Computed values

zincblende Si0.5Ge0.5 (#216), Cd incorporated on the Si sublattice, an ordered alloy, charge 0, spin 1, about C3v symmetry, nucleus: Cd with 4 Ge at 2.50 to 2.60 Å, part of the defect, 2.6 Å from the atom with the most spin; HSE06 (remark: the ground state is unsure; probably depends on the cell's size; the isotropic part lacks core polarization); principal component of the ¹¹¹Cd A tensor smallest in absolute value 95.0 MHz; principal component of the ¹¹¹Cd A tensor intermediate in absolute value 95.0 MHz; ¹¹¹Cd principal hyperfine coupling of largest magnitude 184 MHz
gallium(III) phosphide, complex formed by Cd incorporated on the Ga sublattice and Zn incorporated on the Ga sublattice, charge -1, spin 1/2, about Cs symmetry, nucleus: Cd with 4 P at 2.48 to 2.55 Å, part of the defect, 2.55 Å from the atom with the most spin; HSE06 (remark: the isotropic part lacks core polarization); principal component of the ¹¹¹Cd A tensor smallest in absolute value 78.8 MHz; principal component of the ¹¹¹Cd A tensor intermediate in absolute value 178 MHz; ¹¹¹Cd principal hyperfine coupling of largest magnitude 187 MHz